DFT results

We ran LAK on r2SCAN geometries on an O atom (bonded to 1 In, 1 Ga and 2 Zn; 3.24 Å from the defect) at an O vacancy (charge 0; the missing O was bonded to 1 In, 1 Ga and 2 Zn; nearest metals Ga at 1.7 Å, Zn at 1.8 Å, Zn at 2.3 Å, In at 2.4 Å and Zn at 3.2 Å) in amorphous-phase InGaZnO4 (remark: such values missed their lab check; a learned potential made the glass; the sign means little, as η is near 1) and found that its ¹⁷O quadrupole coupling C_Q (eQV_zz/h) is 1.25 MHz. We ran GGA-PBEsol on the step along [1-10] on the (110) surface of RuAl in Pm-3m (unreconstructed, one layer high, from the vicinal (5 5 -1) surface with terraces 14.9 Å wide, second lowest-energy edge termination in PBEsol at midway chemical potentials, whose least coordinated atom is Ru with 7 neighbours, with 0.5 fewer Al atoms per period than the crystal and its terraces would have, for the Al atom with 9 neighbours within 3.09 Å) and found that its displacement Δz from the ideal bulk site along the outward normal of the vicinal surface is 0.02 Å and its average bond length change relative to bulk is -0.4 %. We ran GGA-PBEsol on W dopant at the coincident-lattice interphase boundary between Ru(0001) and body-centred cubic Ta(110) (A = 0.76 nm² per solute, coincidence lattice of 6:5 surface meshes, azimuthal rotation 19.5°, Ta strained by 0.2% and -1.8%) (remark: not checked against measurements; an idealized interface, with no sites tried inside the Ta) and found that its segregation energy at the most stable site, relative to a substitutional site in bulk Ru (negative = favorable segregation) is -0.12 eV. We ran r²SCAN on an O atom (bonded to 2 In and 2 Zn; 3.18 Å from the defect) at interstitial H (charge -1; as H on metal; nearest metals In at 1.8 Å, Ga at 1.8 Å, Zn at 2.8 Å, Ga at 3.0 Å and In at 3.1 Å) in In-Ga-Zn oxide (amorphous, 2:3:1 metal atomic ratio) (remark: not checked against measurements; a learned potential made the glass; usually not the lowest form at this charge; without the cell's charged background, about 0.2 eV higher per unit of positive charge; with the core hole its sign may differ) and found that its initial-state ΔBE(O 1s) vs. the O mean in the defect-free film is -0.54 eV and its initial-state O 1s core-level shift (CLS) from the same atom's binding energy in the pristine structure is -0.04 eV. We ran GGA-PBEsol on o-ZrO2 (Pca2₁, polar) (single-domain (001) epitaxial film at +3% in-plane biaxial strain, 1 ∥ long axis, 3 ∥ polarization defined relative to the fluorite phase) (remark: not checked against measurements) and found that its C11 is 170 GPa, its C22 is 329 GPa, its C33 is 316 GPa, its C23 is 98 GPa, its C13 is 50 GPa and its C12 is 34 GPa. When the gas-phase reaction ZrI3 → ZrI2 + I is calculated with a collision-limit estimate on r2SCAN-D4//PBE0-D3(BJ) with Lindemann falloff (remark: not checked against measurements; a ground state's spin is unsure), the log k upper limit (base 10, k in s⁻¹) at 300 °C and 100 Pa N2 is -18.8. We ran PBEsol on r2SCAN+rVV10 geometries on a free-standing (010) film of 4 cation layers cut from brookite (Pbca) TiO2 (indexed on a 9.2 × 5.4 × 5.1 Å cell, bare) (remark: not checked against measurements) and found that its γ_surf (mean of both faces) is 0.94 J m-2 and its abs. face-to-face vacuum-level offset is 0.00 eV. When the aqueous cleavage of the Sn-O bond of Sn(OH)3-OZn(OH)(H2O)2 (a cluster model of an oxide of In, Ga, Zn or Sn, such as IGZO or ITO) by H3PO4 (with 3 extra explicit water molecules and 1 M etchant, route where the new group first attaches to the metal) is calculated with r2SCAN-D4/SMD//B3LYP-D4 (remark: this method missed its lab check; no saddle was found, so a constrained structure stands in for it; includes the metal's uptake of water; the metal may hold too few waters; forms with a further bridge, which can be much lower, were left out), the ΔG_TS1 relative to the sum of the isolated reactants (Sn–O bond making, T = 25 °C) is -102.2 kJ/mol. We ran r2SCAN+rVV10 on a 6-atom Al cluster on bare cubic TaN(100), distorted (unreacted with the surface) (remark: this method missed its lab check; a larger cell may hold a lower, longer shape; the slab's magnetism may be an artefact; a soft, vacancy-free slab, unlike the real crystal) and found that its energy of the heaped or upright form less the flat-lying form is 0.05 eV. We ran r2SCAN ΔSCF on r2SCAN+rVV10 geometries on a surface F atom (bonded to In of the adsorbate; 1.1 Å below the adsorbate-free surface's top heavy atom) beside reacted InMe3 (split into C2H6FIn (with F from the slab, with no bond to the surface) and CH3 (on Si)) on Si(100)-(2×1) with two F atoms per dimer, one at each end (adsorption density 0.85 nm⁻²) (remark: its lab check passed, but had no case like this; other products may be lower) and found that its F 1s core-level binding energy (CLBE, from the surface's pre-adsorption vacuum level, aligned to one measured peak) is 689.37 eV. When tetrakis(dimethylamido)hafnium adsorbed on a full inhibitor layer of pivalic acid (bound by tBuCOOH → C5H9O2* + ½ H2; 3.4 per nm²), less one molecule per cell, on clean Cu(111) surface (1.48 nm² periodic slab model) is calculated with transition-state theory on r2SCAN+rVV10 (remark: not checked against measurements; the inhibitors move aside, over an unknown barrier; with estimated vibrations), the molecular desorption activation energy from the local Arrhenius slope at 250 °C is 1.72 eV, the log10 of the pre-exponential for desorption of the adsorbed molecule without reaction, in s⁻¹, at 250 °C is 22.3, the 150 °C rate constant for desorption as the intact molecule, as log10(k/s⁻¹) is 1.8, the 250 °C rate constant for desorption as the intact molecule, as log10(k/s⁻¹) is 5.7 and the 350 °C rate constant for desorption as the intact molecule, as log10(k/s⁻¹) is 8.4. We ran ωB97M-V/C-PCM//B3LYP-D4 on H3PO4-facilitated splitting of the SiF3-OB(OH)2 cluster (borosilicate glass model) at its Si-O linkage by a water molecule in aqueous medium (explicit solvation by 3 further H2O, 1 mol dm⁻³ etchant, by an associative mechanism) (remark: this method missed its lab check) and found that its largest free energy barrier at 25 °C measured from the reactants or any preceding minimum is 57.7 kJ/mol and its log10 of the Eyring rate constant per bond (s⁻¹) at 25 °C and 1 M etchant is 2.7. When an O atom (bonded to 3 In and 1 Zn; 3.47 Å from the defect) at interstitial H (charge -1; as H on metal; nearest metals Zn at 1.8 Å, In at 1.8 Å, In at 2.8 Å, Ga at 2.9 Å and In at 3.0 Å) in In-Ga-Zn oxide (amorphous, 4:1:1 metal atomic ratio) is calculated with r²SCAN (remark: such values missed their lab check; a learned potential made the glass; usually not the lowest form at this charge), the ¹⁷O quadrupole coupling C_Q (eQV_zz/h) is 2.20 MHz and the asymmetry parameter η of the electric field gradient tensor is 0.48. When an ordered monolayer of the thiol C12H23F3S (R-SH → RS* + H*, R = 12,12,12-trifluorododecyl, H* on a surface anion) on bare (0001) surface of α-Al2O3 (areal density 3.83 nm⁻², 3-molecule supercell) is calculated with rev-vdW-DF2 (remark: includes a rearrangement of the surface; a surface atom has sunk, which raises the work function, and another form may be as low), the count of tail torsion angles in the gauche state is 0 per cell, the average number of bonds formed with the substrate is 1 per molecule and the bond length ⟨r(S_mol–Al_surf)⟩ is 2.22 Å. When the aqueous cleavage of the Si-O bond of Si(CH3)(OH)2-OSiH3 (a cluster model of a low-k organosilicate) by water (helped by NH4⁺) (3 further explicit waters, etchant at 1 mol/L, associative path) is calculated with LC-ωPBE-D3(BJ)/SMD//B3LYP-D4 (remark: this method missed its lab check), the ΔG of the reactant complex vs. separated reactants (25 °C) is 20.9 kJ/mol, the free energy of activation from the separated reactants to the first transition state at 25 °C (Si–O bond formation with 2 hydrogen transfers) is 110.3 kJ/mol, the Gibbs free energy change for forming the intermediate adduct from the separated reactants at 25 °C is 108.7 kJ/mol, the Gibbs free energy ΔG at 25 °C of the second transition state, involving cleavage of the Si–O bond and 2 hydrogen transfers, referenced to infinitely separated reactants is 108.4 kJ/mol and the ΔGPC relative to isolated reactants (T = 25 °C) is 38.2 kJ/mol. When the ligand transfer F* + SiHCl(CH3)2 → Cl* + SiHF(CH3)2, which hands Cl to the added Zr atom (originally bonded to 6 F) on β-ZrF4(100) decorated with a single ZrF4 unit (in-plane supercell area: 1.54 nm2) is calculated with transition-state theory on HSE06-D3(BJ)//r2SCAN+rVV10 (remark: r2SCAN+rVV10 missed its lab check on barriers; a lower path may exist), the log10 of the reaction rate per free site (s⁻¹) from the gas at 1 Torr and 150 °C is -1.7, the log10 of the reaction rate per free site (s⁻¹) from the gas at 1 Torr and 250 °C is -1.4, the log10 of the reaction rate per free site (s⁻¹) from the gas at 1 Torr and 350 °C is -1.2, the log10 of the first-order rate constant in s⁻¹ for reaction of the adsorbed reactant at 150 °C is 3.4, the log10 of the first-order rate constant in s⁻¹ for reaction of the adsorbed reactant at 250 °C is 5.0 and the log10 of the first-order rate constant in s⁻¹ for reaction of the adsorbed reactant at 350 °C is 6.1. We ran RPBE//rev-vdW-DF2 on the reaction Rh(CH2CCH2)(CO)2* → Rh(CO)2* + CH2CCH2* on Si-terminated MnP-type RhSi(011) (axes b < a < c) and found that its forward activation barrier from the adsorbed reactant is 0.83 eV. When the band of the Si-N stretch of NH2 bonded to Hf and Si (mixed with the motion of the slab's own bonds; one mode per cell) at the reacting site after the step N-H* + Hf(NMe2)4 → N-Hf(NMe2)3* + HNMe2 on β-Si3N4(0001) with 6.0 NH2/nm² and 6.0 NH/nm² (slab model with a cell area of 1.5 nm²) is calculated with GGA-PBEsol (remark: such values missed their lab check in r2SCAN+rVV10; the product may have lower forms), the harmonic vibrational frequency is 775 cm^-1. We ran r2SCAN + transition-state theory with a kT/h prefactor on a Si dangling bond (backed by one Ge, one O and one Si) near the interface of HfO2/SiO2 on Si0.75Ge0.25(001) strained to Si (0.6 Å into the Si0.75Ge0.25 from interface 1, the upper (001) face of Si0.75Ge0.25 against SiO2, total charge 0, reaction: Si• + H2 → Si-H + H) (remark: one path at one site in one model; the released atom ends up bonded, not free; the same calculation in HSE06 missed its lab check) and found that its log10 of the ZPE-corrected forward rate constant in s⁻¹ at 125 °C is 4.0 and its log10 of the ZPE-corrected forward rate constant in s⁻¹ at 400 °C is 7.8. When the reaction Si-H + H2O → Si-OH + H2 of one molecule with one Si-H bond in amorphous silicon nitride with excess silicon and 13 at.% incorporated H (SiN:H, simulated as Si52N56H16) (one representative 1.48 Å bond, attacked Si coordinated by 1 H and 3 N, leaving H by 1 Si) is calculated with r2SCAN+rVV10 (remark: this method missed its lab check on reaction energies; the glass is a bond-switching model), the reaction free energy (25 °C, 1 bar of each gas, by-product in the gas phase) is -1.26 eV, the reaction free energy (400 °C, 1 bar of each gas, by-product in the gas phase) is -1.16 eV and the reaction free energy (900 °C, 1 bar of each gas, by-product in the gas phase) is -1.08 eV. When the reaction NH3(g) → N(surface) + 3/2 H2(g) on N-adsorbed Ru(0001) (θ = 15.9 N/nm², initially adsorbate-free surface) (in-plane supercell area: 0.76 nm2) is calculated with RPBE//r2SCAN+rVV10 (remark: r2SCAN+rVV10 missed its lab check; a rebuilt layer, which a real surface needn't reach), the mean ΔE_rxn from zero up to this coverage is 1.20 eV. When the polar Pca2₁ phase of HfO2 with 6.25 cat.% Al and compensating vacancies on 1.56% of O sites ((111) layer strained biaxially by 0%, random alloy modelled by a single Hf30Al2O63 SQS, no domain walls, long axis as 1 and polarization direction as 3, fluorite taken as the nonpolar reference) is calculated with GGA-PBEsol (remark: not checked against measurements), the piezoelectric charge constant d33,f of a clamped film, perpendicular to the film plane is -3.80 pm/V. When a Ba-on-C substitution (Ba(C)) in 4H-SiC (2b site, CN = 4 (Si), d_avg = 1.88 Å) is calculated with r²SCAN, the Ba–Si nearest-neighbour bond length for charge +5 is 2.71 Å, the barium displacement from the lattice site in the +5 charge state is 0.02 Å, the Ba–Si nearest-neighbour bond length for charge +3 is 2.74 Å, the barium displacement from the lattice site in the +3 charge state is 0.04 Å, the Ba–Si nearest-neighbour bond length for charge +2 is 2.74 Å and the barium displacement from the lattice site in the +2 charge state is 0.04 Å. We ran PBEsol with a finer k-mesh on r2SCAN+rVV10 geometries on (001)-oriented polar orthorhombic HfO2 (space group Pca2_1) between short-circuited (111)-oriented palladium electrodes (film: 8 cation layers, single domain, electrodes: FCC Pd strained to film, interfaces: abrupt, polarization reference: cubic fluorite) (remark: the same calculation in r2SCAN+rVV10 missed its lab check; the electrode is strained by up to 5.3%; an electrode reconstructed; includes any change in the interface's bonding) and found that its n-type SBH difference between polarization states (away from minus toward the electrode) is -0.37 eV.